First-principles data

Compound & Space group & Case & Theory & Remark & Result & measured \\
\hline
GeSSe & P3m1 & - & PBE+D3(BJ) & - & unit-cell parameter a 3.509 Å; lattice constant c 5.830 Å & - \\
BInP2 & R3m, No. 160 & - & MACE-MPA-0 (machine-learned potential) & - & lowest optical phonon frequency at Γ (imaginary shown as negative) 83.07 cm-1 & - \\
ScInO3 (scandium indium oxide) & R-3, No. 148 & (0001) surface, film thickness 4.8 Å & DFT-LDA & - & CBM depth below vacuum 3.69 eV & - \\
MgCd3O4 (magnesium cadmium oxide) & Cmc2_1, No. 36 & - & DFT (PBEsol) & - & average electron effective mass 0.12 m_0 & - \\
α-quartz germanium dioxide & P3_121, No. 152 & neutral Ge vacancy (V_Ge), supercell size: 27 atoms & DFT (r2SCAN) & - & total spin magnetic moment of the cell 4 μ_B; highest spin moment of any atom 0.848 μ_B & - \\
LiAuI4 (lithium gold iodide) & P2_1/c, No. 14 & - & PET-MAD-S 1.6 (machine-learned potential) & doubtful: it includes the strain energy of another functional's geometry & formation enthalpy -0.67 eV atom⁻¹ & - \\
GeO8Si2Sn & C2, No. 5 & - & DFT (PBEsol) & - & V/N 15.4 Å³/atom & - \\
InAlN2 (indium aluminum nitride) & P3m1, No. 156 & neutral Al vacancy (V_Al) (site 1 of 3), 36-site supercell, all Δμ = 0 relative to the elemental phases & SevenNet-0 (machine-learned potential) & - & E_f 7.57 eV & - \\
intermetallic CuSn4 & Ccce, No. 68 & - & PET-MAD-S 1.6 (machine-learned potential) & doubtful & V/N 24.9 Å³/atom & - \\
SSe3W2 & P3m1, No. 156 & neutral interstitial O (O_i), supercell size: 24 atoms & PBE+D3(BJ) & - & greatest distance moved by any host atom 0.104 Å & - \\
Mg3ZnO4 (magnesium zinc oxide) & P4/mmm, No. 123 & (110) surface, film thickness 4.3 Å & PBE+D3(BJ) & doubtful: it includes the strain energy of another functional's geometry & surface energy 1.37 J m-2 & - \\
HfScB4 (hafnium scandium boride) & Immm, No. 71 & - & DFT (PBEsol) & - & mean bond length at the Sc site for 12-fold coordination 2.500 Å & - \\
C2CdO6Zn & R-3, No. 148 & neutral C self-interstitial (C_i), 40-site supercell, all Δμ = 0 relative to the elemental phases & DFT (PBE) & - & E_f 4.07 eV & - \\
Y2Sc3AlN6 (yttrium scandium aluminum nitride) & P3m1, No. 156 & Y-site Ba (Ba_Y) (site 2 of 2), 25% Ba doping & DFT-LDA & - & unit-cell parameter a 3.209 Å; lattice constant c 15.98 Å; ⟨dNN⟩ (dopant site, 6-fold coordination) 2.723 Å; ΔV/V (per-atom volumes) 3.632 % & - \\
Sc2Te3 & R-3m & sheet, 1 layer & PBE+D3(BJ) & - & mean NN distance 2.864 Å; thickness between the outermost atoms 6.901 Å; unit-cell parameter a 4.079 Å & - \\
CuSnO2 & P4/nmm & (100) surface, 3.8 Å film & SevenNet-l3i5 (machine-learned potential) & - & surface energy 0.42 J m-2 & - \\
InAl3O6 (indium aluminum oxide) & Cm, No. 8 & - & DFT (PBE) & - & average electron effective mass 0.36 m_0 & - \\
intermetallic RhCo & R-3m, No. 166 & (11-20) surface, film thickness 3.9 Å & DFT (PBE) & - & work function φ 4.28 eV & - \\
A-type yttrium oxide & P-3m1, No. 164 & - & HSE06@PBE & - & computed Eg 5.96 eV & Y2O3 (Ia-3): band gap = 5.7 eV \\
lanthanum diiodide & I4/mmm, No. 139 & sheet, 2-layer & revPBE & - & electronic DOS in a window of about ±0.2 eV centered on the Fermi energy 0.317 states/eV per atom & - \\
intermetallic CoNi & Fd-3m, No. 227 & (001) surface, film thickness 6.9 Å & rev-vdW-DF2 & - & electronic DOS in a window of about ±0.2 eV centered on the Fermi energy 1.320 states/eV per atom; spin polarization near the Fermi level -71.32 %; highest spin moment of any atom 1.812 μ_B & - \\
matlockite-type BaFI & P4/nmm, No. 129 & (100) surface, film thickness 11.5 Å & HSE06@PBE & - & computed Eg 4.52 eV & - \\
4H-Ge & P63/mmc & (10-10) surface, 6.9 Å film, hydrogen-capped & DFT (r2SCAN) & - & CBM depth below vacuum 3.38 eV & - \\
BGaSb2 & R3m, No. 160 & (11-20) surface, film thickness 8.0 Å & DFT (r2SCAN) & - & computed lowest direct band-gap energy E_dir 0.854 eV & - \\